DFT results

- Sn₃Ir₂NiScLa₂ [Amm2]: r²SCAN interband contribution to ε2 at 0.5 eV 45, interband contribution to ε2 at 0.75 eV 30, interband contribution to ε2 at 1 eV 28, interband contribution to ε2 at 1.25 eV 27, interband contribution to ε2 at 1.5 eV 28, interband contribution to ε2 at 2 eV 22
- Sn₆CoSc₂ [Cmmm]: r²SCAN λ at the reflectance dip 460 nm, reflectivity at the dip 53 %
- CdHgSe₂ [Cm]: HSE06 calculated direct band gap 0.64 eV, calculated Eg^SOC 0.52 eV, calculated direct band gap with SOC 0.52 eV
- Co₃(PO₄)₂·8H₂O [C2/m]: r2SCAN+U+rVV10 K/G 1.77, longitudinal sound velocity 5.68 km/s, transverse sound velocity 3.22 km/s, Debye sound velocity vD 3.58 km/s, Debye temperature 536 K, minimum lattice thermal conductivity 1.7 W/(m·K)